{"compound": "HfO2 (amorphous, 6.7 surface F per nm²)", "system": "Cl atom (bonded to Ta; one of 3 alike) of intact adsorbed TaCl5, adsorbed at a surface density of 0.84 × 10¹⁴ per cm²", "method": "HSE06 ΔSCF on r²SCAN+rVV10 geometries", "remark": "its lab check passed, but had no case like this; one small patch, and a learned potential made the glass; the surface is metastable, as it has a lower form", "Cl 2p3/2 BE (vs. E_vac of the adsorbate-free surface, one-point calibration to experiment) [eV]": 205.64}
{"compound": "clean (100) surface of TiN", "system": "Cl atom (bonded to Ti of the surface) of reacted SiMe2Cl2 (split into C2H6ClSi (on Ti) and Cl (on Ti)), adsorbed at a surface density of 0.86 × 10¹⁴ per cm²", "method": "RPBE ΔSCF on r²SCAN+rVV10 geometries", "remark": "its lab check passed, but had no case like this; other products may be lower", "Cl 2p3/2 binding energy (referenced to the Fermi level, calibrated to one measured line) [eV]": 198.04}
{"compound": "AlN(0001), with three F for every four top Al atoms", "system": "Cl atom (bonded to Ti, and to Al of the surface; one of 2 alike) of intact adsorbed TiCl4, coverage 1.00 per nm²", "method": "PBEsol ΔSCF on r²SCAN+rVV10 geometries", "remark": "its lab check passed, but had no case like this; the slab has an unscreened polarization field; the slab's own field lowers the top's lines by roughly 0.55 eV against the substrate's; a bond of the surface opens", "Cl 2p3/2 BE (vs. E_vac of the adsorbate-free surface, one-point calibration to experiment) [eV]": 205.50}
{"compound": "amorphous Al2O3 with 7.2 OH per nm²", "system": "Cl atom (bonded to Mo; accepting 2 H bonds from O; one of 4 alike) of intact adsorbed MoCl5, coverage 0.90 per nm²", "method": "HSE06 ΔSCF on r²SCAN+rVV10 geometries", "remark": "its lab check passed, but had no case like this; one small patch, and a learned potential made the glass; the surface is metastable, as it has a lower form", "Cl 2p3/2 BE (vs. E_vac of the adsorbate-free surface, one-point calibration to experiment) [eV]": 203.87}
{"compound": "bare W(110)", "system": "Cl atom (bonded to Si; one of 2 alike) of intact adsorbed Si2Cl6, coverage 0.88 per nm²", "method": "RPBE ΔSCF on r²SCAN+rVV10 geometries", "remark": "its lab check passed, but had no case like this; at best metastable, as a reacted form is lower; a charge-transfer final state, so the main line may lie higher", "Cl 2p3/2 binding energy (referenced to the Fermi level, calibrated to one measured line) [eV]": 200.49}
{"compound": "bare (100) face of diamond, reconstructed 2×1 with symmetric dimers", "system": "Cl atom (bonded to Mo, and to C of the surface) of intact adsorbed MoO2Cl2, adsorbed at a surface density of 0.99 × 10¹⁴ per cm²", "method": "r²SCAN ΔSCF on r²SCAN+rVV10 geometries", "remark": "its lab check passed, but had no case like this; partly dissociated, with a bond stretched by over 18%", "Cl 2p3/2 BE (vs. E_vac of the adsorbate-free surface, one-point calibration to experiment) [eV]": 205.59}
{"compound": "clean (100) surface of silicon with p(2×2) ordering of buckled dimers", "system": "Cl atom (in Cl3Si; bonded to Si; one of 3 alike) of the adsorbed product of the step SiCl3* → SiCl2* + Cl* (earlier: Si2Cl6 dissociates at its bond to SiCl3; SiCl3 = trichlorosilyl), adsorbed at a surface density of 0.85 × 10¹⁴ per cm²", "method": "r²SCAN ΔSCF on r²SCAN+rVV10 geometries", "remark": "its lab check passed, but had no case like this; the product may have lower forms", "Cl 2p3/2 BE (vs. E_vac of the adsorbate-free surface, one-point calibration to experiment) [eV]": 204.70}
{"compound": "fluorinated wurtzite ZnO(10-10) with 11.9 F per nm²", "system": "Cl atom (in BCl2; bonded to B; one of 2 alike) of reacted BCl3 (split into BCl2 (on O) and Cl (on Zn)), adsorbed at a surface density of 0.75 × 10¹⁴ per cm²", "method": "PBEsol ΔSCF on r²SCAN+rVV10 geometries", "remark": "its lab check passed, but had no case like this; the surface is metastable, as it has a lower form; other products may be lower", "Cl 2p3/2 BE (vs. E_vac of the adsorbate-free surface, one-point calibration to experiment) [eV]": 206.21}
{"compound": "bare anatase-phase TiO2 (101) substrate", "system": "Cl atom (bonded to Mo, and to Ti of the surface; Cl-Mo 2.43 Å, Cl-surface Ti 2.65 Å) of intact adsorbed MoOCl4, adsorbed at a surface density of 0.86 × 10¹⁴ per cm²", "method": "PBEsol ΔSCF on r²SCAN+rVV10 geometries", "remark": "its lab check passed, but had no case like this; partly dissociated, with a bond stretched by over 18%; at best metastable, as a reacted form is lower", "Cl 2p3/2 BE (vs. E_vac of the adsorbate-free surface, one-point calibration to experiment) [eV]": 204.09}
{"compound": "clean Cu(111)", "system": "Cl atom (bonded to Al, and to Cu of the surface; Cl-Al 2.20 Å, Cl-surface Cu 2.60 Å) of intact adsorbed Al2Cl6, adsorbed at a surface density of 1.14 × 10¹⁴ per cm²", "method": "r²SCAN ΔSCF on r²SCAN+rVV10 geometries", "remark": "its lab check passed, but had no case like this; partly dissociated, with a bond stretched by over 18%; at best metastable, as a reacted form is lower", "Cl 2p3/2 binding energy (referenced to the Fermi level, calibrated to one measured line) [eV]": 198.55}
{"compound": "monoclinic ZrO2(-111) hydroxylated to 4.5 bridged OH groups/nm²", "system": "Cl atom (in Cl2Hf; bonded to Hf) of the adsorbed product of the step O-H* + O-HfCl3* → (O)2HfCl2* + HCl (earlier: HfCl4 binds at O-H and loses Cl as HCl), adsorbed at a surface density of 0.75 × 10¹⁴ per cm²", "method": "PBEsol ΔSCF on r²SCAN+rVV10 geometries", "remark": "its lab check passed, but had no case like this; the product may have lower forms", "Cl 2p3/2 BE (vs. E_vac of the adsorbate-free surface, one-point calibration to experiment) [eV]": 202.83}
{"compound": "(2×2)-O_fcc/Ir(111) at θ_O = 0.25", "system": "Cl atom (bonded to Nb, and to Ir of the surface; one of 2 alike) of intact adsorbed NbCl5, adsorbed at a surface density of 0.98 × 10¹⁴ per cm²", "method": "r²SCAN ΔSCF on r²SCAN+rVV10 geometries", "remark": "its lab check passed, but had no case like this; partly dissociated, with a bond stretched by over 18%; at best metastable, as a reacted form is lower; a bond of the surface opens", "Cl 2p3/2 binding energy (referenced to the Fermi level, calibrated to one measured line) [eV]": 197.74}
{"compound": "hydroxylated rutile SnO2(110), with 4.7 terminal OH and 4.7 bridging OH per nm²", "system": "Cl atom (in Cl3Ti; bonded to Ti; one of 2 alike) of the adsorbed product of the step O-H* + TiCl4 → O-TiCl3* + HCl, coverage 0.78 per nm²", "method": "HSE06 ΔSCF on r²SCAN+rVV10 geometries", "remark": "its lab check passed, but had no case like this; the product may have lower forms", "Cl 2p3/2 BE (vs. E_vac of the adsorbate-free surface, one-point calibration to experiment) [eV]": 203.28}
{"compound": "clean Mo(110)", "system": "Cl atom (bonded to 3 Mo of the surface; one of 2 alike) of reacted AlMeCl2 (split into CH3Al (on Mo) and 2 × Cl (on Mo)), adsorbed at a surface density of 0.89 × 10¹⁴ per cm²", "method": "r²SCAN ΔSCF on r²SCAN+rVV10 geometries", "remark": "its lab check passed, but had no case like this; other products may be lower", "Cl 2p3/2 binding energy (referenced to the Fermi level, calibrated to one measured line) [eV]": 199.46}